Computed values

Cd4SSe2Te in P-4m2, No. 115, P = 2 GPa | HSE06 | atomic volume: 28.5 Å³ per atom
Y2ScAlN4 (yttrium scandium aluminum nitride) in Pmmm, No. 47 | PET-MAD-S 1.6 (machine-learned potential) | lowest zone-centre optic mode frequency (negative when imaginary): -311.2 cm⁻¹